First-principles data

Task: estimate the DFT (PBE) result for YAlSi(110) (space group Cmcm) (3.7 Å thin film).
Answer: surface formation energy 1.37 J/m^2

Q: What does DFT (PBEsol) give for Co2NiAl(100) (space group I4/mmm) (7.0 Å thin film)?
A: The surface formation energy is 2.55 J/m^2.

Q: What does MACE-MPA-0 (machine-learned potential) give for ordered Mg0.5Zn0.5O(110) (space group P4/mmm) (6.4 Å thin film)?
A: The surface formation energy is 0.73 J/m^2.

Q: What does SevenNet-0 (machine-learned potential) give for the (101) surface of copper(II) oxide (CuO) (space group P42/mmc) (10.3 Å thin film)?
A: The surface formation energy is 0.60 J/m^2.

Q: What does DFT (PBEsol) give for ordered Sn0.5Ge0.5O2(100) (space group Cmmm) (9.7 Å thin film)?
A: The surface formation energy is 1.24 J/m^2.

Q: What does r2SCAN meta-GGA give for CaMgGe(110) (space group F-43m) (4.8 Å thin film)?
A: The surface formation energy is 0.70 J/m^2.

Task: estimate the DFT (PBEsol) result for the (11-20) surface of FeCoSi4 (space group R-3m) (7.6 Å film) (remark: doubtful: it includes the strain energy of another functional's geometry).
Answer: surface formation energy 1.88 J/m^2

Task: estimate the SevenNet-0 (machine-learned potential) result for Y2HfO5(001) (space group Cmcm) (5.4 Å thin film).
Answer: surface formation energy 1.27 J/m^2

Task: estimate the DFT (PBEsol) result for the (010) surface of Nb6AsP5 (space group Imm2) (15.0 Å film).
Answer: surface formation energy 2.93 J/m^2

Q: What does MEAM (force field) give for face-centered cubic zirconium(001) (4.5 Å thin film)?
A: The surface formation energy is 2.35 J/m^2.
Measurements on Zr (α (hcp), P63/mmc) find a mean surface energy of 1.9 J/m².

Q: What does DFT-LDA give for ordered In0.4Al0.6As(11-20) (space group R3m) (6.2 Å thin film) (remark: doubtful: it includes the strain energy of another functional's geometry)?
A: The surface formation energy is 0.81 J/m^2.

Q: What does DFT (PBEsol) give for W3Re(0001) (space group R-3m) (5.4 Å thin film)?
A: The surface formation energy is 3.65 J/m^2.

Task: estimate the DFT (PBEsol) result for anatase-type zirconium oxide(110) (4.2 Å thin film).
Answer: surface formation energy 1.81 J/m^2
Measurements on ZrO2 (monoclinic, P21/c) find a mean surface energy of 1.9 J/m² (surface enthalpy, derived from calorimetric data).

Q: What does SevenNet-0 (machine-learned potential) give for TaWMo2(010) (space group Cmm2) (6.8 Å thin film)?
A: The surface formation energy is 2.85 J/m^2.

Q: What does PW91 give for GaVC2(11-20) (space group P63mc) (6.6 Å thin film) (remark: doubtful: it includes the strain energy of another functional's geometry)?
A: The surface formation energy is 1.79 J/m^2.

Q: What does PBEsol+D3(BJ) give for the (11-20) surface of InAl2NP2 (space group P3m1) (7.5 Å film) (remark: doubtful: it includes the strain energy of another functional's geometry)?
A: The surface formation energy is 0.61 J/m^2.

Task: estimate the DFT (PBEsol) result for the (001) surface of barium monosilicide (BaSi) (space group Cmcm) (4.1 Å thin film).
Answer: surface formation energy 0.63 J/m^2

Q: What does PET-OMat-S+D3(BJ) (machine-learned potential) give for ordered Mg0.5Cd0.5Te(11-20) (space group P3m1) (6.8 Å thin film)?
A: The surface formation energy is 0.40 J/m^2.

Q: What does DFT-LDA give for ordered In0.5Al0.5N(100) (space group Pna21) (5.7 Å thin film) (remark: doubtful: it includes the strain energy of another functional's geometry)?
A: The surface formation energy is 1.86 J/m^2.

Task: estimate the DFT-LDA result for the (110) surface of PdSe2 (space group Pa-3) (4.4 Å film) (remark: doubtful: it includes the strain energy of another functional's geometry).
Answer: surface formation energy 0.78 J/m^2

Task: estimate the Buckingham (force field) result for the (010) surface of TiO2-II (space group Pbcn) (11.2 Å film).
Answer: surface formation energy 1.84 J/m^2
When TiO2 (rutile, P42/mnm) is measured, the mean surface energy is 2.2 J/m² (anhydrous surface).

Q: What does optB88-vdW give for ordered Sc0.75In0.25N(010) (space group C2/m) (6.5 Å thin film) (remark: doubtful: it includes the strain energy of another functional's geometry)?
A: The surface formation energy is 2.50 J/m^2.

Q: What does r2SCAN+rVV10 give for the (100) surface of TiNiSi2 (space group Pmn21) (5.7 Å film) (remark: doubtful: it includes the strain energy of another functional's geometry)?
A: The surface formation energy is 1.75 J/m^2.

Q: What does EAM (force field) give for fcc elemental silver(001) (8.1 Å thin film)?
A: The surface formation energy is 0.94 J/m^2.
In experiments on Ag (Fm-3m), the mean surface energy is 1.14 J/m² (crystal-vapour).

Task: estimate the LAK result for the (110) surface of tantalum monophosphide (TaP) (space group I41md) (8.3 Å thin film) (remark: doubtful: it includes the strain energy of another functional's geometry).
Answer: surface formation energy 2.17 J/m^2

Q: What does DFT (PBEsol) give for bcc wolfram(110) (4.5 Å thin film)?
A: The surface formation energy is 3.42 J/m^2.
In the lab, W (Im-3m) shows a mean surface energy of 2.9 J/m² (crystal-vapor).

Q: What does optB86b-vdW give for the (010) surface of Pd2GeSi (space group Pmc21) (12.6 Å film) (remark: doubtful: it includes the strain energy of another functional's geometry)?
A: The surface formation energy is 1.74 J/m^2.

Task: estimate the DFT (PBEsol) result for the (001) surface of carobbiite (potassium fluoride) (13.6 Å thin film) (remark: doubtful: it includes the strain energy of another functional's geometry).
Answer: surface formation energy 0.21 J/m^2

Task: estimate the DFT (PBE) result for the (001) surface of titanium monoboride (TiB) (space group Pnma) (4.6 Å thin film).
Answer: surface formation energy 3.00 J/m^2

Task: estimate the MACE-MPA-0 (machine-learned potential) result for high-pressure rhombohedral KO3Cl(11-20) (8.6 Å thin film).
Answer: surface formation energy 0.23 J/m^2

Task: estimate the optB88-vdW result for Sr2Pb3(100) (space group P4/mbm) (12.6 Å thin film).
Answer: surface formation energy 0.57 J/m^2

Task: estimate the PET-OMat-S (machine-learned potential) result for the (100) surface of FeNiB2 (space group Pmn21) (6.1 Å film).
Answer: surface formation energy 2.79 J/m^2